Calculated properties

According to vdW-DF2, Ti4IrRh [P4/mmm] has a heat of formation of -0.7 eV atom⁻¹.

At the r²SCAN level, PbSnSSe [R3m] shows a heat of formation of -0.5 eV atom⁻¹.

At the SCAN level, ZrAuIn2 [P4/mmm] shows a heat of formation of -0.5 eV atom⁻¹.

According to HSE, Ca4MgTe2S3 [Imm2] has a heat of formation of -1.9 eV atom⁻¹.

According to GGA-PBEsol, B1 C1 Nb2 [Amm2, #38] has a heat of formation of -0.4 eV atom⁻¹.

According to r²SCAN, yttrium orthovanadate (YVO4) [P4/nbm, #125] has a heat of formation of -3.3 eV atom⁻¹.

According to HSE, lithium thioindate (LiInS2) [Pmn21, #31] (remark: doubtful: it includes the strain energy of another functional's geometry) has a heat of formation of -1.0 eV atom⁻¹.

At the r2SCAN+D3(BJ) level, Au2 Ca1 [Imma, #74] (remark: doubtful: it includes the strain energy of another functional's geometry) shows a heat of formation of -0.8 eV atom⁻¹.

At the GGA-PBEsol level, MnGe4S2Se3 [R3m] (remark: not the ground state) shows a heat of formation of -0.3 eV atom⁻¹.

At the rMS-RPBEl level, As2 Ga5 P1 Sb2 [R3m, #160] (remark: doubtful: it includes the strain energy of another functional's geometry) shows a heat of formation of -0.2 eV atom⁻¹.

At the LDA level, Ca2 Mg1 N1 P1 [P4/mmm, #123] shows a heat of formation of -1.3 eV atom⁻¹.

At the HSE level, Ag1 Ca8 Cu3 [P422, #89] shows a heat of formation of -0.1 eV atom⁻¹.